DFT results

Q: What does RPBE//rev-vdW-DF2 give for Rh(EtCp)(CO)2 adsorbed on Rh(111) precovered with 10.2 H per nm² (1.57 nm² cell) (remark: the same calculation in rev-vdW-DF2 missed its lab check on clean surfaces)?
A: The E_ads (negative if bound) is -1.09 eV.

Task: estimate the HSE06-D3//r²SCAN+rVV10 result for N2H4 adsorbed on fluorinated monoclinic ZrO2(-111), with 18.0 F per nm² (coverage 0.75 per nm², intact) (remark: not checked against measurements; the surface is metastable, as it has a lower form; a bond of the surface opens).
Answer: adsorption energy E_ads (negative = exothermic) -1.49 eV